Simulation summary

Compound & Space group & Case & Theory & Remark & Substitution energy [eV] \\
\hline
α-B & R-3m & Fe substituting for B (6-fold site), 1 in 48 & HSE06 & - & 4.15 \\
CuNiPd6 & P4/mmm, #123 & iron replacing nickel, 1 in 4 & PBEsol & - & -0.61 \\
ordered Mg3In0.5Al0.5 & P4/mmm, #123 & tin replacing magnesium (next to 4 In and 8 Mg), 1 in 24 & MS1 & doubtful: it includes the strain energy of another functional's geometry & -0.14 \\
PoSbI & C2/m, #12 & tin replacing antimony, 1 in 12 & vdW-DF2 & doubtful: it includes the strain energy of another functional's geometry & 0.05 \\
ZnPdLa2As2O2 & P-4m2, #115 & sulfur replacing arsenic, 1 in 8 & optB88-vdW & doubtful: it includes the strain energy of another functional's geometry & -1.35 \\
PdHf2Ge2 & P4/mbm, #127 & aluminum replacing germanium, 1 in 12 & BEEF-vdW & doubtful: it includes the strain energy of another functional's geometry & 0.07 \\
Al3Co4Ti2 & P-3m1, #164 & silicon replacing aluminum (14-fold site), 1 in 12 & MACE-MPA-0 (machine-learned potential) & - & 0.04 \\
InMg7 & Fm-3m, #225 & tin replacing indium, 1 in 8 & optB88-vdW & doubtful: it includes the strain energy of another functional's geometry & 0.08 \\
MoTaSe2Te2 & P3m1, #156 & bromine replacing tellurium (site 1 of 4), 1 in 12 & rVV10 & - & 0.00 \\
Ga4CuNi & Fmmm, #69 & lithium replacing nickel, 1 in 4 & r2SCAN & - & 0.80 \\
BiMgRb & P4/nmm, #129 & antimony replacing bismuth, 1 in 8 & PBEsol & - & -0.27 \\
Zr3Co4Ge4 & C2/m & Zn substituting for Co, 1 in 12 & MACE-MPA-0 (machine-learned potential) & - & 0.48 \\
hexagonal β-CuCNS & - & zinc replacing copper, 1 in 8 & HSE06 & doubtful: it includes the strain energy of another functional's geometry & 1.95 \\
spinel zinc gallate & - & tungsten replacing zinc, 1 in 4 & r2SCAN & - & 6.10 \\
CoMn3 & Pm-3m, #221 & ruthenium replacing cobalt, 1 in 8 & PBEsol & doubtful & 0.52 \\
MoWTaP3 & R3, #146 & titanium replacing tantalum, 1 in 4 & r2SCAN & - & -0.72 \\
ZnPd5Nb & P4/mmm, #123 & aluminum replacing zinc, 1 in 4 & PET-OMat-S (machine-learned potential) & - & -1.15 \\
Ga2NiCo2IrMn2 & P-4m2, #115 & platinum replacing nickel, 1 in 4 & PBEsol & - & -0.33 \\
AuCu2GaTe4 & I-42m & Cd substituting for Ga, 1 in 4 & HSE06 & - & 0.68 \\
perovskite AlTi3C & - & scandium replacing titanium, 1 in 24 & HSE06 & - & 0.27 \\
Mo5Nb6Ge & C2/m, #12 & tungsten replacing molybdenum (site 3 of 3), 1 in 10 & HSE06 & - & 0.28 \\
Al4Ni2CoIr & R-3m, #166 & ruthenium replacing iridium, 1 in 4 & HSE06 & - & 0.28 \\
Sn4CuAuNi2 & P-3m1, #164 & cadmium replacing tin (next to 3 Cu and 3 Ni), 1 in 16 & PET-MAD-S 1.6 (machine-learned potential) & - & 0.59 \\
Pb4SnS3Se2 & Imm2 & Ge substituting for Pb (site 4 of 4), 1 in 12 & LDA & - & 0.75 \\
In8PAs3Sb4 & Cm, #8 & tellurium replacing antimony (site 2 of 4), 1 in 12 & PBEsol & doubtful & -0.16 \\
HP2-silicon disulfide & P2_1/c, #14 & ruthenium replacing silicon (site 1 of 3), 1 in 12 & PET-OMat-S (machine-learned potential) & - & 2.55 \\
Ca8As5S & I-4 & Sn substituting for As (site 2 of 2), 1 in 10 & LDA & doubtful: it includes the strain energy of another functional's geometry & 1.68 \\
In2Si2O7 & Fd-3m & H substituting for O (4-fold site), 1 in 28 & HSE06 & doubtful: it includes the strain energy of another functional's geometry & 5.99 \\
BiAlS2 & C2/m, #12 & lead replacing aluminum, 1 in 8 & rVV10 & doubtful: it includes the strain energy of another functional's geometry & 3.22 \\
Zr2PtNiGe4 & Pm & Ga substituting for Ge (next to 2 Ni and 1 Pt), 1 in 16 & OFR2 & doubtful: it includes the strain energy of another functional's geometry & -0.19 \\
Al6Ni2CoRu3 & Amm2, #38 & palladium replacing ruthenium (next to 8 Al, 2 Co, 1 Ni and 3 Ru), 1 in 6 & r2SCAN & - & -0.33 \\
CuPdF6 & R-3, #148 & nickel replacing copper, 1 in 4 & PBEsol & - & -0.72 \\